Simulation summary

ScZr2Al (space group I4/mmm) by r²SCAN+SOC -> cell volume per atom 21.1 Å³ per atom
CsNaLiP (space group R3m) by DFT-PBEsol -> Voigt–Reuss–Hill shear modulus 6.91 GPa, aggregate Young's modulus Y (VRH) 18.00 GPa, c11 42.06 GPa, c12 8.91 GPa, c13 6.56 GPa, c33 19.16 GPa
Zr3NiCu2Al3 (space group P-62m, no. 189) by EAM (force field) -> c44 51.39 GPa, ν_VRH 0.380, v_L (polycrystal) 5.158 km/s, polycrystalline shear wave velocity 2.272 km/s, θ_D from the mean sound velocity 300.2 K
AlPt5P (space group P4/mmm, no. 123) by PET-OMat-S (machine-learned potential) -> lowest ω_opt(Γ) (< 0 if imaginary) 61.71 cm⁻¹
TaCoRh2 (space group P4/mmm) by BEEF-vdW -> formation enthalpy -0.44 eV/atom
YAlP2 (space group P3m1) by MACE-MPA-0 (machine-learned potential) -> formation enthalpy -0.72 eV/atom
SiBr4 (space group I-42m), at 1 GPa by DD-RSH-CAM -> theoretical energy gap 7.12 eV
Ga3BP4 (space group R3m, no. 160) by GFN1-xTB (tight binding) -> cell volume per atom 20.0 Å³ per atom
NaLi2LaP2 (space group P-3m1, no. 164) by PET-OMat-S+D3(BJ) (machine-learned potential) -> cell volume per atom 18.1 Å³ per atom
InBiO4 (space group P2/c, no. 13), (001)-plane biaxial strain: +3%, cell clamped out of plane by DFT-r2SCAN -> lowest ω_opt(Γ) (< 0 if imaginary) 103.3 cm⁻¹
Fr2Li3Br5 (space group C2/m, no. 12) by r²SCAN+D3(BJ)-ATM -> cell volume per atom 31.7 Å³ per atom
ZnTl2Se4 (space group I-4, no. 82) by DFT-PBEsol -> lowest ω_opt(Γ) (< 0 if imaginary) 48.77 cm⁻¹, lattice thermal conductivity at room temperature, averaged over x, y and z 2.144 W m⁻¹ K⁻¹, lattice thermal conductivity κ_⊥ (normal to c) at room temperature 2.147 W m⁻¹ K⁻¹, c-axis lattice thermal conductivity at room temperature 2.138 W m⁻¹ K⁻¹, mean κ_lat of the monoisotopic crystal at room temperature 2.167 W m⁻¹ K⁻¹
NiAuIn (space group Imma) by DFT-PBEsol -> incompressibility 118 GPa
Sc3AlN (space group Cmmm, no. 65) by optB86b-vdW -> cell volume per atom 17.1 Å³ per atom
HfRuIrTl (space group F-43m, no. 216) by DFT-HSE06 -> theoretical energy gap 0.00 eV
BeCdO2 (space group I-42d), at 1.5 GPa by DFT-PBEsol -> lowest ω_opt(Γ) (< 0 if imaginary) 119.1 cm⁻¹, lattice thermal conductivity at room temperature, averaged over x, y and z 9.046 W m⁻¹ K⁻¹, lattice thermal conductivity κ_⊥ (normal to c) at room temperature 9.366 W m⁻¹ K⁻¹, c-axis lattice thermal conductivity at room temperature 8.404 W m⁻¹ K⁻¹, mean κ_lat of the monoisotopic crystal at room temperature 9.272 W m⁻¹ K⁻¹
ZrHf2Se4Te2 (space group P3m1, no. 156) by rVV10 -> lowest ω_opt(Γ) (< 0 if imaginary) 17.78 cm⁻¹
YTlSe3 (space group R3m, no. 160) by rev-vdW-DF2 -> density 6.028 g cm⁻³, avg. NN distance r_NN 2.728 Å, a 4.201 Å, length of lattice vector c 28.67 Å, avg. NN distance at the Tl site (4 neighbors) 2.702 Å
InAl3N4 (space group Amm2), -0.8% uniaxial strain along [100] by PET-OMat-S (machine-learned potential) -> cell volume per atom 11.9 Å³ per atom
LuCdPO (space group R-3m), on the lattice of LuZnPO by DFT-HSE06 -> theoretical energy gap 1.19 eV
W2Cu (space group P-3m1) by EAM (force field) -> lowest ω_opt(Γ) (< 0 if imaginary) 122.9 cm⁻¹
MgZr3As (space group Pm-3m, no. 221) by MACE-MPA-0 (machine-learned potential) -> cell volume per atom 25.6 Å³ per atom
ordered In0.2Ga0.2Al0.6N (space group R3m, no. 160), under biaxial strain of +3% in the (0001) plane by PET-OMAD-S (machine-learned potential) -> strain energy E_s 23.85 meV per atom, mean biaxial stress (tension positive) 10.47 GPa
NaO2Cl (space group C2/c, no. 15), +0.5% uniaxial deformation along [001] by MACE-MPA-0 (machine-learned potential) -> cell volume per atom 16.0 Å³ per atom
Pd5ZnP (space group P4/mmm, no. 123) by DFT-r2SCAN (remark: without LO-TO splitting) -> highest phonon wavenumber at q = 0 (without LO–TO splitting) 321 cm⁻¹
LaTi2InC (space group P4/mmm, no. 123), using the LaTi2AlC cell parameters by DFT-r2SCAN (remark: doubtful: the cells may be in different spin or electronic states, so their differences needn't come from the stated change) -> N(E) within ~0.2 eV of E_F 0.663 states/eV per atom
ScCdNi4 (space group F-43m, no. 216) by DFT-HSE06 -> theoretical energy gap 0.00 eV
Cd8S6SeTe (space group R3m), +2% uniaxial strain along [0001] by PET-OMAD-S (machine-learned potential) -> cell volume per atom 26.4 Å³ per atom
SrCu2O2 (space group I41/amd), +1.6% uniaxial strain along [110] by DFT-r2SCAN -> static dielectric constant 14.1
Cd2HgSeTe2 (space group C2) by DFT-PBEsol (remark: without LO-TO splitting) -> highest phonon wavenumber at q = 0 (without LO–TO splitting) 184 cm⁻¹
Ca2SnS3 (space group P-3m1) by PET-MAD-S 1.6 (machine-learned potential) -> Voigt–Reuss–Hill shear modulus 36.75 GPa, aggregate Young's modulus Y (VRH) 91.22 GPa, c11 101.4 GPa, c12 30.08 GPa, c13 41.19 GPa, c33 101.0 GPa
Y4ZnSi3 (space group P4/mmm, no. 123) by PET-OMat-S (machine-learned potential) -> c44 18.64 GPa, ν_VRH 0.375, v_L (polycrystal) 4.434 km/s, polycrystalline shear wave velocity 1.985 km/s, θ_D from the mean sound velocity 238.5 K